Simulation summary

SnGeSe4 (Cmmm) was studied in MACE-MPA-0 (machine-learned potential), where its volume equals 26.3 Å³/atom.